Simulation summary

According to rev-vdW-DF2//r2SCAN+rVV10, HNMe2 adsorbed on α-quartz SiO2(0001) with 9.7 geminal silanols per nm² (coverage 0.70 per nm², intact) (remark: the same calculation in r2SCAN+rVV10 missed its lab check) has an adsorption energy (negative if bound) of -0.82 eV.

At the rev-vdW-DF2 level, cyclo[C(CH(CH3)2)CH2CH2C(CH3)CHCH] adsorbate on the (10-15) surface of ruthenium (remark: this method missed its lab check) shows an adsorption energy (negative if bound) of -3.27 eV and a formation energy (against CH4(g) and H2(g)) of 5.40 eV.

At the rev-vdW-DF2//r2SCAN+rVV10 level, SiH3(NiPr2) on fluorinated monoclinic HfO2(001) with F_br at 7.6 nm⁻² (molecularly adsorbed at 0.95 per nm²) (remark: not checked against measurements; one of several forms of this termination; the surface is metastable, as it has a lower form) shows an adsorption energy (negative if bound) of -0.80 eV.

According to ωB97M-V//r2SCAN+rVV10, adsorption structure of H2S on bare, non-hydroxylated α-Al2O3(0001) (molecularly adsorbed at 0.73 per nm²) (remark: not checked against measurements; at best metastable, as a reacted form is lower in r2SCAN+rVV10) has an adsorption energy (negative if bound) of -0.93 eV.

At the rev-vdW-DF2//r2SCAN+rVV10 level, AlMe3 adsorbed on Si(100)-(2×1), with one OH and one H on each dimer, and every OH on the same side of the row (molecularly adsorbed at 0.85 per nm²) (remark: not checked against measurements; counts from the monomer, though the vapour can be largely dimers; at best metastable, as a reacted form is lower in r2SCAN+rVV10) shows an adsorption energy (negative if bound) of -1.15 eV.